Computed values

Compound; Symmetry; System; Method; Remark; Result
KYC4; C2/m, #12; (0 1 0) face, d_slab = 7.7 Å; DFT (LDA); doubtful: it includes the strain energy of another functional's geometry; surface energy σ 0.73 J m-2
Ti2VN3; I4/mmm, #139; -; DFT (r2SCAN); -; V/N 9.3 Å^3/atom
SnGe2SeTe2; P3m1, #156; neutral point defect V_Se, 24-atom supercell, elemental reference states; DFT (PBEsol); -; E_form 2.26 eV
ordered Sc0.5Ga0.5N; P3m1, #156; (11-20) face, d_slab = 10.2 Å; SCAN; -; E_vac − E_CBM 2.37 eV
ordered Ge0.5Si0.5O2; P2/c, #13; (0 0 1) face, d_slab = 4.7 Å; DFT (PBE); doubtful; surface energy σ 0.56 J m-2
BiSbSe3; C2/m, #12; 2D sheet, number of layers: 1; revPBE+D3(BJ); -; m_h* (harmonic average over directions) 0.674 m0
magnesium hafnate; R-3, #148; -; DFT (PBEsol); doubtful: it includes the strain energy of another functional's geometry; ΔH_f -3.19 eV per atom
ordered Ga0.5Al0.5Sb0.75As0.25; Fmm2, #42; -; PET-OMAD-S (machine-learned potential); -; ΔH_f -0.17 eV per atom
ordered GaAs0.5Sb0.5; R3m, #160; point defect Se_Sb (site 2 of 2), 1-in-8 replacement; DFT (PBEsol); doubtful; energy of substitution -0.28 eV
HfTeS2; P2_1/m, #11; 2D sheet, 2-layer stack; vdW-DF-cx; -; density of states within about 0.2 eV of the Fermi energy 0.135 states/eV per atom
B35 iron germanide; -; (10-10) face, d_slab = 14.3 Å; DFT (PBE); -; "average nearest-neighbor distance 2.442 angstrom; extent of the slab's atomic coordinates along the surface normal 12.97 angstrom; min. internuclear distance 2.368 angstrom"
CoCu; P-6m2, #187; (11-20) face, d_slab = 9.9 Å; DFT (PBEsol); -; "density of states within about 0.2 eV of the Fermi energy 1.104 states/eV per atom; spin polarization ratio near the Fermi energy -70.74 %; largest on-site spin moment 1.807 μ_B"